Simulation summary

InGaZnO4 in a low-density amorphous state at 5.24 g/cm³, Ga atom (bonded to 4 O; 3.80 Å from the defect) at interstitial H (charge -1; as a hydroxyl; nearest metals Ga at 2.5 Å, In at 2.6 Å, In at 2.8 Å, In at 2.8 Å and In at 3.1 Å) | LAK on r2SCAN geometries (remark: such values missed their lab check; a learned potential made the glass; metals trap two of the electrons, and in HSE06 such forms are almost never as stable as charge +1) | gallium-71 quadrupolar coupling C_Q -13.6 MHz